formula; system; functional; remark; result
bare monoclinic HfO2(-111); "etch step *OH + *OH → *O + H2O(g) (H2O forming from OH and a neighbouring OH; once the site has reacted with 2 HF), 1.31 nm² cell"; rev-vdW-DF2//r²SCAN+rVV10; "not checked against measurements; a better way to the gas may need less; other bonds change too; the reference surface relaxed to a lower form"; E_des of the gaseous product 1.75 eV
wet-etch step in which aqueous HF2⁻ breaks the Si-O bond of the SiO2 cluster model Si(OSiH3)F2-OSiH3; explicit solvation by 2 further H2O, 1 mol dm⁻³ etchant, by an associative mechanism; ωB97M-V/SMD//B3LYP-D4; this method missed its lab check; "ΔE‡_elec(gas) contribution to ΔG‡ (25 °C) -37.5 kJ mol⁻¹; solvation contribution to the Gibbs free energy of activation (implicit solvent, 25 °C) -8.1 kJ mol⁻¹; ZPE contribution to ΔG‡ at 25 °C 9.6 kJ mol⁻¹; thermal enthalpy contribution to ΔG‡ at 25 °C -4.3 kJ mol⁻¹; contribution of the entropy of activation to ΔG‡ at 25 °C (−TΔS‡) 65.8 kJ mol⁻¹"